DFT results

| Formula | Symmetry | System | Method | Remark | Result |
|---|---|---|---|---|---|
| TiPd7 | Fm-3m | - | DFT (r2SCAN) | - | density 11.07 g/cm³; mean distance to the nearest neighbour 2.760 Å; lattice constant a 7.806 Å; mean distance from the Pd site to its 12 nearest neighbours 2.760 Å |
| NaSr₂InI₆ | R3, no. 146 | - | DFT (r2SCAN) | - | formation energy -1.69 eV/atom |
| Hf₂MoFe | Fm3̄m, no. 225 | - | r²SCAN-L | - | density of states within about 0.2 eV of the Fermi level 1.315 states/eV per atom |
| W₄Ru | I4/m, no. 87 | - | hybrid DFT (HSE06) | - | density of states within about 0.2 eV of the Fermi level 0.655 states/eV per atom |
| Al₆TeSe₅ | C2/m, no. 12 | - | SevenNet-l3i5 (machine-learned potential) | - | volume 21.0 Å³/atom |
| Rh₂CuAl | P4/mmm, no. 123 | - | DFT (r2SCAN) | doubtful: differences from other cells or methods may come from unequal k-meshes, smearings or other settings; without LO-TO splitting | highest zone-center phonon frequency 312 cm-1 |
| double perovskite Ba2ScNbO6 | Fm-3m | - | GAM | - | volume 14.5 Å³/atom |
| Cd₄SnSb | P4/mmm, no. 123 | - | DFT (LDA) | - | density of states within about 0.2 eV of the Fermi level 0.445 states/eV per atom |
| Zn₃CdSSeTe₂ | Cm, no. 8 | - | Stillinger-Weber (force field) | - | transverse speed of sound in a polycrystal 2.353 km/s; elastic Debye temperature 264.3 K |
| Li₅PS | P4/mmm, no. 123 | - | DFT (r2SCAN) | without LO-TO splitting | highest zone-center phonon frequency 489 cm-1 |
| HgCN₂ | P2₁/c, no. 14 | +1.5% biaxial strain in the (010) plane | rVV10 | - | energy relative to the unstrained cell 1.380 meV/atom; mean in-plane stress, positive in tension 0.914 GPa |
| Y₄Pt₃Pd | P4/mmm, no. 123 | - | DFT (LDA) | - | density of states within about 0.2 eV of the Fermi level 0.593 states/eV per atom |
| Hg₂SeTe | I4̄2d, no. 122 | on the lattice of Cd2SeTe | PET-OMat-S (machine-learned potential) | without LO-TO splitting | highest zone-center phonon frequency 157 cm-1 |
| InAl₂As₂Sb | P3m1, no. 156 | - | PBEsol+D3 | - | elastic constant C13 34.73 GPa; elastic constant C33 119.6 GPa; elastic constant C44 26.52 GPa; Poisson's ratio (Hill average) 0.287; Vickers hardness (empirical estimate) 4.654 GPa; longitudinal speed of sound in a polycrystal 4.732 km/s |
| GaAl₃P₃As | Pm, no. 6 | - | PET-OMAD-S (machine-learned potential) | - | formation energy -0.49 eV/atom |
| ScZrIn₆ | P4/mmm, no. 123 | - | PET-MAD-S 1.6 (machine-learned potential) | - | elastic constant C44 27.66 GPa; Poisson's ratio (Hill average) 0.347; longitudinal speed of sound in a polycrystal 3.478 km/s; transverse speed of sound in a polycrystal 1.684 km/s; elastic Debye temperature 199.9 K |
| ZnLaAg2 | R-3m | - | DFT-PBEsol | - | formation energy -0.22 eV/atom |
| In₂Al₂AsBi₃ | P3m1, no. 156 | - | PET-OMAD-S (machine-learned potential) | - | formation energy 0.03 eV/atom |
| HfS₂ | R3̄m, no. 166 | - | r²SCAN+rVV10 | - | volume 22.9 Å³/atom |
| TaMo₅ | Cmmm, no. 65 | +1% biaxial strain in the (001) plane | DFT (r2SCAN) | - | longest distance from Mo to its first shell of neighbours 2.788 Å; strain normal to the (001) plane -0.882 % |
| SnSe₂ | Pa3̄, no. 205 | - | hybrid DFT (HSE06) | without LO-TO splitting | highest zone-center phonon frequency 273 cm-1 |
| Pt2AuIn | P4/mmm | - | HISS | without LO-TO splitting | highest zone-center phonon frequency 173 cm-1 |
| TaMo₄N₅ | Amm2, no. 38 | - | r²SCAN+SOC | - | density of states within about 0.2 eV of the Fermi level 0.484 states/eV per atom |
| Ca₂AuPd | P4/mmm, no. 123 | - | PET-OMAD-S (machine-learned potential) | - | shear modulus (Hill average) 24.13 GPa; Young's modulus (Hill average) 63.53 GPa; elastic constant C11 93.10 GPa; elastic constant C12 33.18 GPa; elastic constant C13 46.25 GPa; elastic constant C33 81.13 GPa |